Q: What does r2SCAN give for PdAg₂Zn₆ in P6̄2m?
A: The ρλ along the worst axis is 10.3 ×10⁻¹⁶ Ω m².

Q: What does r2SCAN give for K₂NaNpO₄ in P2/m?
A: The Nv at 300 K is 1.4e+21 cm⁻³, the splitting between the top valence band and the next same-spin band is 0.50 eV and the energy spacing ΔE between the α- and β-spin valence-band tops is 1.78 eV.

Task: estimate the r2SCAN+rVV10 result for the 121Sb Mössbauer spectrum of Ca₄SbBr₅ in C2/m.
Answer: δIS (Sb, rel. to InSb) 1.77 mm/s, eQV_zz(Sb) 1.20 mm/s, zz component of the Sb electric-field-gradient tensor in its principal axis system -2.74 ×10²¹ V/m² and EFG asymmetry (Sb) 0.52

Task: estimate the r2SCAN result for Y₃CuZn₂ in P4/mmm.
Answer: elastic modulus c11 106 GPa, elastic modulus c12 48.9 GPa, elastic modulus c13 49.2 GPa, elastic modulus c33 104 GPa, elastic modulus c44 41.0 GPa and elastic modulus c66 43.1 GPa

Q: What does r2SCAN give for Al₂SiO₄F₂ in Pnma?
A: The slope of Eg versus pressure is 57.0 meV/GPa, the calculated volume deformation potential of the band gap aV is -9.32 eV, the calculated slope of the minimum direct gap vs. ln(V/V0) is -9.32 eV and the bulk modulus under hydrostatic loading is 164 GPa.
As measured, it has a bulk modulus of 170.1 GPa (topaz, single crystal, 293 K, Reuss value from single-crystal elastic constants).

Q: What does r2SCAN+U give for ZnMn₃(P₂O₇)₂ in P2₁/c?
A: The electron DOS effective mass is 0.35 m0, the conduction-band effective DOS at 300 K is 5.2e+18 cm⁻³, the gap to the next-higher conduction band in the same spin channel is 0.84 eV, the separation between the spin-up and spin-down conduction band minima is 0.09 eV, the hole mass is 42 m0 and the DOS effective mass m*_DOS (holes) is 17 m0.

Task: estimate the r2SCAN result for Co₂Ni₂Cu in P3̄m1.
Answer: magnetic moment 0.0 μ_B/atom

Task: estimate the r2SCAN result for La₂Au₄Ge₃Sb in P4̄m2.
Answer: E_f -0.6 eV/atom